1. tetragonal Fe4Co3Ni (No. 123), uniaxial strain ε = +1% along [110]: EAM (force field) energy relative to the unstrained cell 0.214 meV/atom, uniaxial stress, positive in tension 0.602 GPa
2. orthorhombic PbGeS2 (No. 26): PBE0@PBE theoretical band gap 2.21 eV